DFT results

Within r2SCAN+rVV10, the reaction HfCl4 → HfCl3* + Cl* at a full inhibitor layer of (dimethylamino)trimethylsilane (bound by SiMe3(NMe2) → SiC5H14N* + ½ H2; 1.8 per nm²), less one molecule per cell, on bare Pt(111) (1.67 nm² cell) (remark: an unconfirmed saddle) is found to have a TS bond length of the reacting Hf–Cl pair of 3.70 angstrom, a TS bond length of the reacting Hf–Pt pair of 3.99 angstrom and a TS bond length of the reacting Cl–Pt pair of 2.33 angstrom.

Within ωB97M-V/SMD//B3LYP-D4, the aqueous cleavage of the Si-C bond of Si(OH)3-CH2SiH3 (a cluster model of SiC or SiCO) by HF (4 further explicit waters, etchant at 1 mol/L, dissociative path) (remark: this method missed its lab check) is found to have an in vacuo electronic energy contribution to the free energy of activation at 25 °C of 92.6 kJ/mol, an implicit-solvent correction to the activation free energy at 25 °C of 13.3 kJ/mol, a zero-point energy contribution to the Gibbs free energy of activation at 25 °C of 2.1 kJ/mol, a thermal correction to ΔH‡ at 25 °C (ZPE not included) of -0.7 kJ/mol and an entropic contribution (−TΔS‡) to the Gibbs free energy of activation at 25 °C of 52.9 kJ/mol.

A Zn atom (neighbours O at 1.87, 1.95 and 1.97 Å; nearest metal In at 2.98 Å; 2.03 Å from the defect) at an O vacancy (charge +1; the missing O was bonded to 1 In, 1 Ga and 1 Zn; nearest metals In at 1.8 Å, Zn at 2.0 Å, Ga at 2.8 Å, In at 3.6 Å and Zn at 4.0 Å) in low-density amorphous InGaZnO<sub>4</sub> (4.75 g/cm³) was studied in HSE06 on r2SCAN geometries (remark: not checked against measurements; a learned potential made the glass; the isotropic part lacks core polarization; this form is never the stable one in HSE06), where its contact hyperfine coupling to the Zn-67 nucleus equals 36.6 MHz, its principal ⁶⁷Zn hyperfine coupling constant of smallest magnitude equals 29.6 MHz, its principal ⁶⁷Zn hyperfine coupling constant of intermediate magnitude equals 31.7 MHz and its ⁶⁷Zn hyperfine coupling A<sub>zz</sub> (largest-magnitude principal value) equals 48.5 MHz.

Within ωB97M-V//ωB97X-D3(BJ), the dissociation of gaseous TaH<sub>2</sub>F<sub>2</sub>⁺ into TaH<sub>2</sub>F and F⁺ (remark: not checked against measurements) is found to have a ΔE of dissociation at 0 K of 16.02 eV.

the reaction CO2* → CO* + O* on Co/Si-terminated CoSi2(110) was studied in RPBE//rev-vdW-DF2, where its energy of the activated complex relative to the reactant in the gas phase equals 0.38 eV.

Within harmonic transition-state theory on optB88-vdW//rev-vdW-DF2, C2* → 2 C* on the W(110) surface (remark: the same calculation in rev-vdW-DF2 missed its lab check on barriers) is found to have a decadic logarithm of the forward rate coefficient in s⁻¹ at 200 °C of -6.3, a decadic logarithm of the forward rate coefficient in s⁻¹ at 300 °C of -2.8, a decadic logarithm of the forward rate coefficient in s⁻¹ at 400 °C of -0.4 and a 300 °C reverse rate constant per site at unit coverages, log10(k/s⁻¹) of -1.1.

The reaction Mn(py)* + 2 Cl* → Mn vacancy + MnCl2(py)(g) (py = pyridine) at a top Mn atom (originally bonded to 5 Cl) on MnCl2(10-14) (1.58 nm² cell) was studied in rev-vdW-DF2//r2SCAN+rVV10 (remark: not checked against measurements), where its energy cost of releasing the etch product from the surface into the gas phase equals 2.26 eV.

Within PBE0-D3(BJ)/SMD//B3LYP-D4, the aqueous cleavage of the Si-N bond of Si(NH2)3-NHSiH3 (a cluster model of silicon nitride) by NH3 (3 further explicit waters, etchant at 1 mol/L, associative path) (remark: this method missed its lab check; ωB97M-V's Si-N barriers are far below those from measured etch rates) is found to have a Gibbs free energy barrier at 25 °C (largest rise from the reactants or any preceding minimum) of 98.1 kJ/mol and a log10 of the per-bond transition state theory rate in s⁻¹ at 25 °C in 1 M etchant of -4.4.

Within HSE06//r2SCAN+rVV10, rearranged F-containing amorphous HfO<sub>2</sub> after adsorption of 3.3 HF/nm² (cell area 1.20 nm²) (remark: a rebuilt layer, which a real surface needn't reach; one patch of a glass that a learned potential made) is found to have a shift of the vacuum level from the unmodified surface, relative to the potential deep in the slab of -0.43 eV.

Within DFT (r2SCAN), a Ga atom (bonded to 5 O; 3.95 Å from the defect) at an O vacancy (charge 0; the missing O was bonded to 3 In and 1 Zn; nearest metals In at 1.9 Å, In at 2.2 Å, Zn at 2.3 Å, In at 2.3 Å and Zn at 3.2 Å) in amorphous InGaZnO_x (In/Ga/Zn molar ratio 4/2/3) (remark: not checked against measurements; a learned potential made the glass; it may ionize in a larger cell; with the core hole its sign may differ) is found to have an initial-state Ga 1s binding energy relative to the average for gallium in the defect-free film of -0.26 eV and a change in the atom's initial-state Ga 1s binding energy on introducing the defect of -0.06 eV.

Within ωB97M-V/SMD//B3LYP-D4, the first transition state in the aqueous cleavage of the Si-Si bond of SiH2(OH)-SiH2PH2 (a cluster model of phosphorus-doped silicon) by water (3 further explicit waters, in pure water, direct path with no adduct; at this point: Si-O forms, Si-Si breaks and H transfer) is found to have a WBI(Si–Si_leaving) of 0.22, a net atomic charge of the silicon centre from intrinsic atomic orbitals of 1.30 e, an IAO atomic charge on the departing Si atom of -0.19 e and a Wiberg bond index (WBI) for the incipient Si–O bond of 0.67.

Within r2SCAN+rVV10, the reaction Ru(EtCp)2 → C14H17Ru* + H* (by C-H scission, on the surface's metal atoms; Ru(EtCp)2 = bis(ethylcyclopentadienyl)ruthenium) on bare TiN(100) surface (supercell area of 1.16 nm²) (remark: crowded by its periodic images) is found to have a Bader charge on the reacting C atom in the transition state of -0.28 e and a Bader charge on the reacting H atom in the transition state of -0.12 e.

Within hybrid DFT (HSE06), the C<sub>O</sub>-Mg<sub>Si</sub> associate in alpha-quartz SiO<sub>2</sub> (space group P3<sub>2</sub>21) (charge -1, spin 1/2, about C1 symmetry, nucleus: O with 2 Si at 1.59 to 1.63 Å, 2.87 Å from the atom with the most spin) is found to have a principal component of A(¹⁷O) with the smallest absolute value of -16.4 MHz, a principal component of A(¹⁷O) with the second-largest magnitude of -16.7 MHz, a ¹⁷O A-tensor eigenvalue of largest magnitude of -24.2 MHz and a core spin-polarisation contribution to A<sub>iso</sub>(¹⁷O) of 1.52 MHz.

Within r2SCAN+rVV10, a 5-layer stack of WSe2 in AbA BaB CbC BcB CbC stacking (registry given bottom first, anions in caps) is found to have an in-plane lattice parameter a constrained to the monolayer value of 3.303 angstrom.

the gas-phase reaction Fe(nacnac)2 → Fe(nacnac) + nacnac (nacnac: N,N'-dimethyl-2,4-pentanediiminato) was studied in ωB97M-V//PBE0-D3(BJ) (remark: not checked against measurements; a ground state's spin is unsure), where its BDE_298 equals 429.9 kJ/mol, its free energy change ΔG for the reaction at 298 K, 1 bar equals 365 kJ/mol, its free energy change ΔG for the reaction at 500 K, 1 bar equals 320 kJ/mol and its free energy change ΔG for the reaction at 700 K, 1 bar equals 275 kJ/mol.

La<sub>C</sub> in cubic diamond (C) (in the q = +1 charge state) was studied in PBEsol (partly with r2SCAN force constants) + T-matrix (remark: not checked against measurements; from a small supercell, whose images affect the defect strongly), where its frequency of resonant phonon scattering equals 5.1 THz.

hexagonal GaN (P63mc) with Se substituting for 2.78% of the N atoms (1.2×10²¹ cm⁻³) (non-SOC calculation, ordered array of neutral impurities, host at its undoped r2SCAN lattice constants) was studied in LAK on r2SCAN geometries (remark: not checked against measurements), where its doped-to-undoped band velocity ratio at the Fermi surface, corrected for supercell band folding equals 0.99, its unfolded spectral weight at the Fermi level equals 93 %, its Se-projected weight of the band at E<sub>F</sub> equals 0.7 % and its projected weight of the undoped band on the atom to be replaced, at the Fermi surface equals 1.7 %.

Within DFT (r2SCAN), a suspended (10-10)-oriented film, 0.7 nm in thickness, of Ru (space group P6<sub>3</sub>/mmc) (6 atomic planes, Ru termination top and bottom with bulk-truncated d<sub>12</sub> = 0.78 Å, ordered H adsorption on the top side, coverage 8.7 atoms/nm², 300 K, I ∥ [0001]) (remark: not checked against measurements; magnetic here, unlike the bulk, perhaps spuriously; functionals differ widely on its moments) is found to have a ballistic-limit G/W of 9.07 G₀/nm, a ballistic electrical conductance divided by cross-section area of 0.999 ×10¹⁵ S/m², an area-normalized ballistic conductance relative to bulk of 0.595, a (σ/τ)/(σ/τ)_bulk at equal constant τ of 0.342, a majority-spin fraction of the ballistic conductance of 54 % and a fraction of the adsorbate-free film's ballistic conductance along the same lattice direction of 0.882.

Within scalar-relativistic CCSD(T), the carbon–barium neutral-atom pair in isolation (lowest-energy state found, with respect to the isolated atoms) (remark: not checked against measurements) is found to have a two-body interaction energy at 1 Å separation of 64.28 eV, a two-body interaction energy at 1.1 Å separation of 39.71 eV, a two-body interaction energy at 1.2 Å separation of 24.05 eV, a two-body interaction energy at 1.3 Å separation of 14.25 eV, a two-body interaction energy at 1.4 Å separation of 8.142 eV and a two-body interaction energy at 1.5 Å separation of 4.297 eV.

tetragonal (P42/nmc) HfO2 with Y on 12.5% of the cation sites and compensating vacancies on 3.12% of the O sites, with the dopants clustered on neighbouring sites (stress-free, Hf28Y4O62 cell) was studied in r2SCAN+rVV10, where its cell volume divided by the number of cation sites equals 33.36 Å3.

The Se<sub>Si</sub>-F<sub>i</sub> associate in diamond cubic Si (0 charge state, slightly distorted from Cs to C1 symmetry) was studied in RPBE at r2SCAN's lattice, where its F–Si bond length at the defect (64-site supercell, single k-point) equals 1.644 angstrom.

Y<sub>C</sub> in 3C-SiC (charge state +3, Y relaxed off-center) was studied in HSE06 (partly with r2SCAN force constants) + T-matrix (remark: not checked against measurements; the defect's scattering is probably a little low; a weak resonance can come from the cell's size; from a small supercell, whose images affect the defect strongly), where its frequency of resonant phonon scattering equals 2.4 THz.

the splitting of surface-bound SiCl<sub>2</sub>OC(CH<sub>3</sub>)(CHC(CH<sub>3</sub>)(O)) into surface-bound acac and SiCl<sub>2</sub> fragments on the NiSi<sub>2</sub>(111) slab terminated by silicon (acac: acetylacetonate) was studied in harmonic transition-state theory on optB88-vdW//rev-vdW-DF2 (remark: the same calculation in rev-vdW-DF2 missed its lab check on barriers), where its decadic logarithm of the forward rate coefficient in s⁻¹ at 200 °C equals -2.4, its decadic logarithm of the forward rate coefficient in s⁻¹ at 300 °C equals 0.6, its decadic logarithm of the forward rate coefficient in s⁻¹ at 400 °C equals 2.7 and its 300 °C reverse rate constant per site at unit coverages, log10(k/s⁻¹) equals 6.4.

Within r2SCAN+rVV10, a surface Mo atom (bonded to 2 O and 10 Mo, and to Ge of the adsorbate; 1.1 Å below the adsorbate-free surface's top heavy atom) beside reacted GeH4 (split into GeH3 (on Mo) and H (on Mo)) on p(2×1)-O/Mo(110) (0.5 ML, threefold hollow) (areal coverage of 0.89 per square nanometer) (remark: other products may be lower) is found to have a shortest Mo-O bond distance of 2.04 angstrom, a maximum Mo–O bond length of 2.06 angstrom, a Mo-Mo bond length (min) of 2.65 angstrom, a maximum Mo–Mo bond length of 3.17 angstrom and a r(Mo_surf–Ge_ads) of 3.00 angstrom.

The intrinsic stacking fault on (111) in ZnSe (space group F-43m) (under 3% tensile strain along the plane's normal, counting the work against that constant stress) was studied in DFT (r2SCAN) (remark: not checked against measurements), where its fault energy per unit area equals 12.3 mJ/m².

The reaction Mo(CO)6 → Mo(CO)5* + CO at a full inhibitor layer of (dimethylamino)dimethyl(octyl)silane (bound by SiMe2(nOct)(NMe2) + H* → SiC10H23* + C2H7N; 2.7 per nm²), less one molecule per cell, on amorphous Al<sub>2</sub>O<sub>3</sub> with 7.2×10¹⁴ OH/cm² (supercell area of 1.11 nm²) was studied in rev-vdW-DF2//r2SCAN+rVV10 (remark: not checked against measurements; one patch of a glass that a learned potential made; the separated products may be too high; the slab has a lower form), where its ΔE, separated reactants → separated products equals 1.13 eV.

Within HSE06 on r2SCAN+rVV10 geometries, a proton bound to O at the 180° domain wall on (100) in tetragonal BaTiO3 (a and b locked to those of SrTiO<sub>3</sub>, defect with q = +1 at (0, 0.5, 0.5) (non-polar parent cell, fractional), A<sub>wall</sub> = 65 Å² per defect, flat-wall switching path) (remark: not checked against measurements; may not be converged with the cell's length) is found to have a DW migration barrier, defect-free, same wall area of 0.413 eV.

Within RPBE on r2SCAN+rVV10 geometries, an orthorhombic (Pca2_1) ZrO<sub>2</sub>(001) ferroelectric capacitor with Rh(111) electrodes at zero bias (thickness 8 cation planes, fcc-Rh strained in plane to the ferroelectric, atomically sharp interfaces, monodomain, polarization with respect to the cubic fluorite phase) (remark: the same calculation in r2SCAN+rVV10 missed its lab check; includes any change in the interface's bonding) is found to have a change in electron barrier height on polarisation reversal (pointing away from the electrode minus towards it) of -0.35 eV.

Within rev-vdW-DF2, Mo(HCl)(NH<sub>2</sub>)Cl<sub>4</sub> on Mo/N-terminated β-Mo<sub>2</sub>N(001) (remark: some starts fell apart, so it may be short-lived) is found to have an adsorbate net charge from Bader charge analysis of -1.28 e, a ΔWF on adsorption, 1.08 nm² per adsorbate of 0.10 eV and a highest harmonic wavenumber of the adsorbate of 3438 cm⁻¹.

Within RPBE//rev-vdW-DF2, the conversion of adsorbed AlI<sub>3</sub> and adsorbed CoCl<sub>2</sub> into adsorbed AlClI<sub>3</sub> and adsorbed CoCl on Al/Co-terminated CoAl(110) (remark: this method puts whole depositions too far uphill; an adsorbate has partly split; the program warned about an electronic state) is found to have a reaction energy with each species adsorbed separately of 0.08 eV.

Hf on In's site in bixbyite In2O3 (space group Ia-3) (on the 24d site with 6 O neighbours at a mean 2.19 Å, with the pure elements as reservoirs) was studied in hybrid DFT (HSE06) (remark: a hybrid suits this metal reservoir poorly; not checked against measurements), where its formation energy (E<sub>F</sub> = E<sub>g</sub>/2) equals -6.93 eV, its preferred defect charge q with the electron chemical potential at mid-gap equals 1 e and its formation energy at the VBM for charge state +1 equals -8.23 eV.

Within r2SCAN ΔSCF, a Ga atom (neighbours O at 1.80, 1.86 and 1.87 Å; H at 1.62 Å; nearest metal In at 3.01 Å; 1.62 Å from the defect) at an O vacancy holding one H (charge +1; as H on metal; the missing O was bonded to 1 In and 2 Ga; nearest metals Ga at 1.7 Å, In at 2.2 Å, Ga at 2.4 Å, Ga at 2.7 Å and Ga at 3.5 Å) in a-InGaO (In:Ga = 3:1) (remark: not checked against measurements; a learned potential made the glass; without the cell's charged background, about 0.2 eV higher per unit of positive charge) is found to have a Ga 2p core-level binding energy shift relative to the Ga average in the defect-free film of 0.03 eV.